First-principles data

crystal	case	method	remark	result
carbon in-diffusion at Mo(111)	1.9 C/nm², most stable site at depth ≤ 2.15 Å → most stable site at 2.15–4.3 Å depth	rev-vdW-DF2 + harmonic transition-state theory	this method missed its lab check	rate constant at 200 °C expressed as log₁₀(k/s⁻¹) -5.5; rate constant at 300 °C expressed as log₁₀(k/s⁻¹) -2.2; rate constant at 400 °C expressed as log₁₀(k/s⁻¹) 0.0
F migration (inward) at PtSi(011) (Si termination)	axes b < a < c, the most weakly bound atom of an adsorbed layer of 10.1 F atoms/nm² (8 per cell), with the others left on the surface, from its most stable site on the surface to that up to 2.37 Å deep	BEEF-vdW + harmonic transition-state theory on rescaled rev-vdW-DF2 geometries and vibrations	not checked against measurements; the layer reconstructs the surface, and other reconstructions may be lower; metastable, as a structure with a displaced host atom lies lower; the saddle leads to a state with a displaced host atom; the saddle leads to a state with another adatom moved	rate constant at 200 °C expressed as log₁₀(k/s⁻¹) -19.5; rate constant at 300 °C expressed as log₁₀(k/s⁻¹) -13.8; rate constant at 400 °C expressed as log₁₀(k/s⁻¹) -9.8
borosilicate glass with four B to 15 Si (modelled as Si30B8O72)	reaction Si-O + NH3 → Si-NH2 + H-O of one molecule with one Si-O bond, at one 1.61 Å bond picked as typical, with the attacked Si bonded to 4 O, and the leaving O to 2 Si at an angle of 153° to the bond	transition-state theory on r2SCAN+rVV10	not checked against measurements; the glass is a bond-switching model; other bonds change too; may be several orders of magnitude too high; includes the molecule's move from another atom, where it may react more easily; no tunnelling or back reaction	log₁₀ k (k in s⁻¹, from the reactant complex, 25 °C) -23.2
B migration (inward) at ZrSi2(021) (Si termination)	axes c < a < b, 1.6 B atoms/nm², from its most stable site up to 2.58 Å deep to that 2.58 to 5.16 Å deep	BEEF-vdW + harmonic transition-state theory on rescaled rev-vdW-DF2 geometries and vibrations	not checked against measurements; metastable, as a structure with a displaced host atom lies lower; the saddle leads to a state with a displaced host atom	rate constant at 200 °C expressed as log₁₀(k/s⁻¹) -1.3; rate constant at 300 °C expressed as log₁₀(k/s⁻¹) 1.2; rate constant at 400 °C expressed as log₁₀(k/s⁻¹) 2.9
Si42C10O64 model of amorphous silicon oxycarbide containing 9 at.% carbon and no hydrogen	reaction Si-C + HBr → Si-Br + H-C of one molecule with one Si-C bond, at a 1.89 Å scissile bond chosen as representative, where the attacked silicon has 2 O and 2 C ligands and the leaving carbon binds 4 Si, its other bonds at 82°, 112° and 120° to this one	transition-state theory on r2SCAN+rVV10	not checked against measurements; the glass is a bond-switching model; may be several orders of magnitude too high; no tunnelling or back reaction	log₁₀ k (k in s⁻¹, from the reactant complex, 25 °C) -44.4; log10 of the reaction rate per bond in s⁻¹ at 25 °C, in equilibrium with the gas at 1 bar -44.7
F migration (inward) at ScSi(010) (Sc termination)	axes c < a < b, weakest-bound atom of a 5.2 F atoms/nm² adlayer (3 per cell), others kept on the surface, from its most stable surface site to its most stable site within 2.15 Å below the surface	rev-vdW-DF2 + harmonic transition-state theory	not checked against measurements; a lower route may have been missed; the saddle leads to a state with another adatom moved	rate constant at 200 °C expressed as log₁₀(k/s⁻¹) -19.4; rate constant at 300 °C expressed as log₁₀(k/s⁻¹) -13.9; rate constant at 400 °C expressed as log₁₀(k/s⁻¹) -10.1
a-HfSiO4	reaction Si-O + NH3 → Si-NH2 + H-O of one molecule with one Si-O bond, at one 1.59 Å bond between the attacked Si (bonded to 4 O) and the leaving O (bonded to 1 Si and 1 Hf, bond angle 117°), selected for its low transition state	transition-state theory on r2SCAN+rVV10	not checked against measurements; a learned potential made the glass; other bonds change too; may be several orders of magnitude too high; the search is unsure in glasses with a metal; includes the molecule's move from another atom, where it may react more easily; the attacked bond doesn't fully break; no tunnelling or back reaction	log₁₀ k (k in s⁻¹, from the reactant complex, 25 °C) -14.7
inward diffusion of Cl at the Al-terminated Al3Ti(110) surface	1.4 Cl atoms/nm², from its most stable site on the surface to that 2.15 to 5 Å deep	rev-vdW-DF2 + harmonic transition-state theory	not checked against measurements; the saddle leads to a state with a displaced host atom	rate constant at 200 °C expressed as log₁₀(k/s⁻¹) -45.8; rate constant at 300 °C expressed as log₁₀(k/s⁻¹) -35.8; rate constant at 400 °C expressed as log₁₀(k/s⁻¹) -28.7